Computed values

With PBEsol ΔSCF on r²SCAN+rVV10 geometries, we obtain for an O atom (in C2H8HfInO3; bonded to Hf and In; accepting an H bond from O) of the adsorbed product of the step Hf-O-H* + InMe3 → Hf-O-InMe2* + CH4 (earlier: HfCl4 binds at O-H and loses Cl as HCl, then H2O replaces the grafted group's Cl with OH, releasing HCl (three times)) on α-cristobalite SiO2(101) with 4.9 single silanols per nm² (coverage 0.61 per nm²) (remark: not checked against measurements; the product may have lower forms) an O 1s XPS peak shift in binding energy, referenced to O with 2 bonded H neighbours in H2O vapour of -4.22 eV.

With rev-vdW-DF2//r²SCAN+rVV10, we obtain for AlMe3 adsorbed on fluorinated rutile SnO2(110), with 4.7 terminal F and 4.7 bridging F per nm² (coverage 0.78 per nm², reacted: its Al on 2 F, rearranged, and in the adsorbate 1 Al-C bond opened and 1 C-C bond formed) (remark: not checked against measurements; electrons probably enter the slab's conduction band, so it's sensitive to the cell and method; depends on the slab's thickness; counts from the monomer, though the vapour can be largely dimers) a reactive adsorption energy from the gas (negative if exothermic) of -4.37 eV.

With r²SCAN+rVV10//rev-vdW-DF2, we obtain for Rh(hfac)(CO)2 adsorbed on Rh(111) (hfac: hexafluoroacetylacetonate) (remark: the same calculation in rev-vdW-DF2 missed its lab check on binding energies; the slab's lower magnetic state isn't used) a harmonic free energy of adsorption at 10 Pa and 200 °C of -2.77 eV, a harmonic free energy of adsorption at 10 Pa and 300 °C of -2.45 eV and a harmonic free energy of adsorption at 10 Pa and 400 °C of -2.13 eV.

With r²SCAN+rVV10//rev-vdW-DF2, we obtain for adsorbed cyclo-CH2CH2CH2CH2CH on the (111) surface of copper (remark: the same calculation in rev-vdW-DF2 missed its lab check) a formation energy with CH4(g) and H2(g) as reference states of 4.50 eV.

With rev-vdW-DF2//r²SCAN+rVV10, we obtain for the etch step (*Si)2(*SiH)GeF + HF(g) → (*Si)(*SiH)GeF2 + *SiH (HF breaking the Ge-Si back bond; Ge in place of the reacting Si atom) on Si(100)(2×1)-H, one H atop each dimer atom (1.18 nm^2 surface supercell) (remark: r2SCAN+rVV10 missed its lab check on barriers) an energy barrier from the adsorbed state of 1.77 eV, a saddle-point energy relative to the separated reactants of 1.26 eV and an Eb,rev of 1.25 eV.

With DFT-r2SCAN, we obtain for a Ge substitutional on N (Ge_N) in β-Si3N4 [P63/m, #176] (3-coordinate N site, mean N–Si bond length 1.73 Å, spin-only moments 0 μB (charge +3) and 1 μB (charge +2), charge +3 in a higher-lying local minimum) (remark: one charge is never the lowest (negative U); one vibration describes it poorly; one charge would lose its carrier to a band; such barriers missed their lab check, and real ones can be far lower) a classical hole capture barrier at charge +2 from the configuration coordinate diagram of 0.80 eV.

Calculations on an antiparallel bilayer of InSe sliding from AbbA BaaB to AbbA CbbC stacking (sites lettered from the bottom, anions in capitals) with rev-vdW-DF2 (remark: not checked against measurements; sensitive to the choice of valence shells) yield an interlayer binding energy (in AbbA CbbC stacking) of 16.12 meV/Å², a sliding barrier (out of AbbA CbbC stacking) of 24.33 meV per unit cell, a sliding barrier per area (out of AbbA CbbC stacking) of 1.725 meV/Å², a sliding barrier (out of AbbA BaaB stacking) of 15.24 meV per unit cell and a peak interlayer shear stress (out of AbbA CbbC stacking) of 367 MPa.

Calculations on tetragonal (P42/nmc) HfO2 with Sc on 6.25% of the cation sites, compensating vacancies on 1.56% of the O sites and uncompensated vacancies on 1.56% of the O sites (stress-free, one quasi-random Hf30Sc2O62 cell) with r²SCAN+rVV10 (remark: this method missed its lab check; the tetragonal cell is distorted, and is tetragonal only on average) yield an average clamped static dielectric constant of 30.1, a smallest principal component of the clamped static dielectric tensor of 19.8, an ε2^S (static, ε1^S ≤ ε2^S ≤ ε3^S, principal values) of 30.6 and a largest principal static dielectric constant at fixed strain of 40.0.

With r²SCAN with semicore states, we obtain for a Zn atom (bonded to 4 O at 1.91 to 2.07 Å) in amorphous In-Ga-Zn oxide (In:Ga:Zn = 3:1:1) (defect-free, quenched sample 1) (remark: such values missed their lab check; a learned potential made the glass; the sign means little, as η is near 1) a ⁶⁷Zn C_Q of -24.8 MHz.

With PBEsol (partly with r²SCAN force constants) + T-matrix and Boltzmann transport, we obtain for a Ti substitutional on Ga (Ti_Ga) in rhombohedral GaInZnO4 [R3m, #160] (ordered structure, +1 charge state, defect concentration 1×10²⁰ cm⁻³, electron-phonon scattering neglected) (remark: the same calculation in r2SCAN missed its lab check on dopants that give free carriers; the real, disordered material conducts heat much less well) an average phonon-defect scattering rate at 0.5 THz due to the mass difference only of 0.00060 ns⁻¹, an average phonon-defect scattering rate at 1 THz due to the mass difference only of 0.0092 ns⁻¹, an average phonon-defect scattering rate at 1.5 THz due to the mass difference only of 0.048 ns⁻¹, an average phonon-defect scattering rate at 2 THz due to the mass difference only of 0.14 ns⁻¹, an average phonon-defect scattering rate at 3 THz due to the mass difference only of 0.33 ns⁻¹ and an average phonon-defect scattering rate at 4 THz due to the mass difference only of 1.8 ns⁻¹.

Calculations on the O–Sn complex (O_i–Sn_In) in c-In2O3 (charge +1, on the In site with 6 O at 2.13 to 2.23 Å, atom: Sn with 6 O at 2.02 to 2.15 Å, part of the defect) with HSE06 ΔSCF on r²SCAN geometries (remark: such values missed their lab check, which had only other elements) yield a ΔEB(Sn 3d) relative to Sn_In (q = +1) of 0.00 eV.

Calculations on a free-standing (111) film of 2 cation layers cut from monoclinic (P21/c) Hf0.5Zr0.5O2 (Hf and Zr in alternate planes, bare) with one-shot HSE06 on r²SCAN+rVV10 orbitals and geometries (remark: not checked against measurements) yield a surface energy γ (mean of both faces) of 1.27 J/m² and an excess energy over the monoclinic bulk crystal (space group P21/c) of 971.4 meV per cation.

With PBEsol ΔSCF on HSE06 geometries, we obtain for a Si atom (bonded to 3 O at 1.60 to 1.63 Å and 1 S at 2.10 Å; bonded to the added S; 2.2 Å into the amorphous SiO2 from the interface) at an N dangling bond (backed by two Si) with S in place of the N (charge 0; 2.1 Å into the amorphous SiO2 from the interface) in a stack of SiO2/Si(001) structure after nitridation (remark: atoms' shifts narrowly missed their lab check; one small model of the interface; the frozen core made Si's shifts 12% too large in test molecules) a Si 2p core-level shift (CLS) referenced to the same atom in the defect-free cell of 0.05 eV, a Si 2p ΔBE, initial-state part (with defect minus without, same atom) of 0.30 eV and a final-state relaxation contribution to the Si 2p BE shift vs. the same atom with no defect of -0.25 eV.

Calculations on an ordered alloy with scandium at a site fraction x = 1/4 on the gallium sublattice of GaN [P63mc, #186] (B4 parent lattice, cell formula Ga3ScN4, cell symmetry P3m1, total charge 0, complete (0001) planes of Sc, [0001] tensile test under uniaxial stress conditions) with DFT-r2SCAN yield a strain perpendicular to both the pulling direction and [2-1-10] at 1% axial extension of -0.2 %, a strain perpendicular to both the pulling direction and [2-1-10] at 2.5% axial extension of -0.6 %, a strain perpendicular to both the pulling direction and [2-1-10] at 5% axial extension of -1.0 %, a strain perpendicular to both the pulling direction and [2-1-10] at 7.5% axial extension of -1.4 %, a strain perpendicular to both the pulling direction and [2-1-10] at 10% axial extension of -1.7 % and a strain perpendicular to both the pulling direction and [2-1-10] at 12.5% axial extension of -1.9 %.

Calculations on the reaction aniline → NHPh* + H* (by N-H scission) on bare Co(0001) slab (cell footprint 0.84 nm², gas pressure set to 10 Pa) with transition-state theory on optB88-vdW//r²SCAN+rVV10 (remark: r2SCAN+rVV10 missed its lab check on sticking probabilities) yield an Arrhenius Ea of the reaction from the adsorbed state at 250 °C of 0.67 eV, a decadic logarithm of the rate coefficient in s⁻¹ for reaction out of the adsorbed state at 250 °C of 6.7, a log10 of the reverse rate constant in s⁻¹ at 250 °C of 5.1 and a log10 of the reaction probability at 250 °C of 0.0.

Calculations on HOCO⁻ loss from CF3COOH⁻ to form CF3 in the gas phase (parent molecule: trifluoroacetic acid) with ωB97M-V//ωB97X-D3(BJ) (remark: not checked against measurements; the ion is at best metastable) yield a reaction energy for dissociation at 0 K of 2.37 eV.

Calculations on the fcc Ir(111) / 4 atomic planes of CsCl-type RuAl(110) / fcc Ir(111) junction (listed from the bottom up, matched at 15:8:15 surface cells, strained by up to 2.2%, close-packed rows parallel, the two leads twinned) with DFT-r2SCAN (remark: an idealized interface) yield an interlayer distance from the underlying Ir to the RuAl of 2.22 Å, a minimum Ir–Al separation across the lower Ir/RuAl interface of 2.60 Å and a minimum Ir–Ru separation across the lower Ir/RuAl interface of 2.58 Å.

Calculations on an ordered monolayer of the amine C12H27N (R-NH2 → RNH2*, R = dodecyl) on clean (0001) facet of α-phase Al2O3 (Γ = 5.11 molecules nm⁻², 1/cell) with optB88-vdW on rev-vdW-DF2 geometries (remark: this kind of calculation missed its lab check; such changes were mostly too negative) yield a coating-induced work function change Δφ from the vacuum level shift under flat-band conditions of -3.71 eV.

With rev-vdW-DF2, we obtain for atomic hydrogen adsorbed on ruthenium (0001) with chlorine preadsorbed at 5.9 atoms/nm² (cell cross-section 1.02 nm^2) a net atoms-in-molecules (AIM) charge of the adsorbate of -0.22 e, a ΔΦ_ads of -0.01 eV and a maximum harmonic vibrational wavenumber of the adsorbate of 1147 1/cm.

With DFT-HSE06, we obtain for wurtzite AlN with Zn on 8.33% of the cation sites and O on 8.33% of the anion sites (stress-free, one quasi-random Al44Zn4N44O4 cell) (remark: the same calculation in r2SCAN+rVV10 missed its lab check) an ε∞ perpendicular to c of 4.11 and an ion-clamped dielectric constant parallel to c of 4.28.

Calculations on the product complex of the gas-phase abstraction MoH2Cp2 + O → MoHCp2 + OH (spin triplet) with r²SCAN-D4//ωB97X-D3(BJ) (remark: not checked against measurements) yield a H(298 K) − ΣH(free reactants, 298 K) of -375.4 kJ mol⁻¹.

With ωB97M(2) with measured sublimation enthalpies, we obtain for the reaction MoO2Br2(g) + 3/2 HCHO(g) → Mo(s) + 3/2 CO2(g) + 2 HBr(g) + 1/2 H2O(g) (remark: the same calculation in ωB97M-V missed its lab check) a reaction enthalpy at 298 K of -0.67 eV.

With DFT (LDA), we obtain for a rutile TiO2 supercell (16 formula units) with 1 La and 1 Ta substituting for Ti atoms (stress-free P1 cell, most stable atomic arrangement found, axes from the ideal rutile unit cell (a ≤ b)) (remark: the same calculation in r2SCAN+rVV10 missed its lab check; the rutile cell is partly reconstructed; the rutile cell can't hold a distortion that may lower it; the cell is polar, so this may be a frozen ferroelectric's response; undoped rutile TiO2 comes out much too soft) a soft-mode frequency ωs in the a direction of 146 1/cm, a wavenumber of the soft transverse optical phonon polarised along b of 106 1/cm, an ω_soft (E ∥ c) of 69 1/cm, a proportion of the ionic dielectric response along a arising from the soft phonon of 0.11, a soft-mode share of the b-axis lattice permittivity of 0.14 and a proportion of the ionic dielectric response along c arising from the soft phonon of 0.18.

With harmonic transition-state theory on RPBE//rev-vdW-DF2, we obtain for the reaction TiCpCl3* + H* → TiCl3* + CpH* on N/Ti-terminated TiN(100) (remark: the saddle is only one stage's, and another may be higher; a lower minimum lies just before the saddle; DFT didn't follow the whole path) a log10 of the forward rate constant in s⁻¹ at 200 °C, per site at unit coverages of 4.6, a log10 of the forward rate constant in s⁻¹ at 300 °C, per site at unit coverages of 5.9 and a log10 of the forward rate constant in s⁻¹ at 400 °C, per site at unit coverages of 6.8.

With RPBE//r²SCAN+rVV10, we obtain for the reaction Zr* + 4 F* + Hacac(g) → ZrF3(acac)(g) + HF(g) at the added Zr atom (originally bonded to 6 F) on β-ZrF4(100) with one added ZrF4 unit (1.54 nm^2 surface supercell) (remark: r2SCAN+rVV10 missed its lab check on which materials etch) a ΔE_rxn per atom removed (overall reaction) of -0.10 eV.

With rev-vdW-DF2, we obtain for adsorbed CH3NC(CH2)NCH3 on the Si-terminated (011) surface of MnP-type RhSi (axis convention b < a < c) a net atoms-in-molecules (AIM) charge of the adsorbate of -1.28 e, a ΔΦ_ads at an area of 1.58 nm² per adsorbate of -0.38 eV and a maximum harmonic vibrational wavenumber of the adsorbate of 3130 1/cm.

Calculations on a Hg substitutional on Si (Hg_Si) in zinc-blende Si0.5Ge0.5 [F-43m, #216] (ordered-alloy cell, N↑ − N↓ equivalent to 1 μB with defect charge -1 and 0 μB with defect charge -2) with r²SCAN + one-dimensional multiphonon theory with HSE06 coupling (remark: the carrier changes its orbital on the way; less sure for a partly filled level; a real capture probably passes through an excited state; other routes probably dominate; such values missed their lab check badly, and real capture can be far faster) yield an electron trapping cross-section at 300 K, direct multiphonon mechanism, trap charge -1 before capture of 2e-20 cm².

With HSE06 on r²SCAN+rVV10 geometries, we obtain for Ge-doped rocksalt GaN with Ge on 12.5% of cation sites and charge-compensating cation vacancies on 4.17% (no applied stress, one SQS realization with cell contents Ga40Ge6N48) (remark: the same calculation in r2SCAN+rVV10 missed its lab check) an energy relative to the wurtzite-type (B4) structure of 834.2 meV per formula unit.

With B3LYP-D4/C-PCM, we obtain for the second intermediate in the aqueous cleavage of the Si-H bond of Si(GeH3)F2-H (a cluster model of SiGe) by OH⁻ (3 further explicit waters, etchant at 1 mol/L, associative path; at this point: with the bond broken and a new group on the center) a Si–H_LG distance (LG: leaving group) of 4.661 Å, a length of the new Si-O bond of 1.611 Å and an angle of the new bond relative to the bond to the leaving group of 56 deg.

With rev-vdW-DF2, we obtain for substitutional C on the Ti site 1.0 Å below the Si-terminated C49-TiSi2(021) surface (axes a < c < b, C relaxes off the site) (remark: the real surface would probably be partly covered by its own adatoms; metastable, as a structure with a displaced host atom lies lower) a C z-coordinate relative to the top atoms of the clean slab (positive towards vacuum) of 0.31 Å, an off-site displacement of C of 2.21 Å, a distance from the carbon atom to its nearest silicon neighbor of 1.78 Å, a distance from the carbon atom to its nearest titanium neighbor of 2.05 Å, a Bader net atomic charge Q(C) of -2.06 e and a maximum atomic displacement d_max in the host of 0.66 Å.

With RPBE ΔSCF on r²SCAN+rVV10 geometries, we obtain for an O atom (bonded to C and Al, and to Ir of the surface) of intact adsorbed AlMe2(OiPr) on Ir(111) (clean surface) (areal coverage of 0.98 per square nanometer) (remark: not checked against measurements; partly dissociated, with a bond stretched by over 18%) a core-level O 1s binding-energy shift (relative to O bonded to C and Al in gaseous AlMe2(OiPr), after adding the adsorbate-free surface's work function) of -0.30 eV.

Calculations on a Ga atom (neighbours O at 1.83, 1.90 and 1.90 Å; nearest metal Zn at 2.93 Å; 1.81 Å from the defect) with the most spin in its sphere at an O vacancy (charge +1; the missing O was bonded to 2 Ga and 1 Zn; nearest metals Ga at 1.8 Å, Zn at 2.2 Å, Ga at 2.3 Å, Zn at 3.1 Å and Ga at 3.1 Å) in amorphous In-Ga-Zn oxide (In:Ga:Zn = 1:3:6) with LAK on r²SCAN geometries (remark: not checked against measurements; a learned potential made the glass; it may ionize in a larger cell; the isotropic part lacks core polarization; this form is never the stable one in HSE06) yield an isotropic average Tr(A)/3 of the ⁶⁹Ga hyperfine tensor of 2766 MHz, a smallest-magnitude ⁶⁹Ga A-tensor principal value of 2694 MHz, a principal value of A(⁶⁹Ga) with the second-largest magnitude of 2695 MHz and a principal ⁶⁹Ga HFCC (largest in magnitude) of 2909 MHz.